DFT results

atomic O adsorbed on Rh(111) precovered with 5.7 CO per nm², 1.57 nm² cell by RPBE//rev-vdW-DF2 (remark: the same calculation in rev-vdW-DF2 missed its lab check on clean surfaces) -> formation energy referenced to gas-phase H$_{2}$O and H$_{2}$ 0.87 eV